First-principles data

otherwise H-terminated Si(001)-2×1, band of the Ge-Si stretch of SiH3 bonded to Ge (2 modes per cell) at the reacting site after the step Si2H6(g) → SiH3* + SiH3* (at the two atoms of one dimer (bare Ge and bare Ge)), cell area 2.4 nm²; r2SCAN+rVV10 (remark: the product may have lower forms); mean length of the bonds involved in the stretch 2.372 Å; bond-parallel Cartesian force constant k_∥ between the two bonded atoms 8.6 eV/Å²
α-cristobalite SiO2(101) with a single-silanol density of 4.9 nm⁻², band of the antisymmetric Si-H stretch of SiH2 bonded to I and O (one mode per cell) at the reacting site before the step O-SiH2I* + H2O → O-SiH2(OH)* + HI (earlier: SiH2I2 binds at O-H and loses I as HI), cell area 1.6 nm²; r2SCAN+rVV10; mean length of the bonds involved in the stretch 1.472 Å; bond-parallel Cartesian force constant k_∥ between the two bonded atoms 17.8 eV/Å²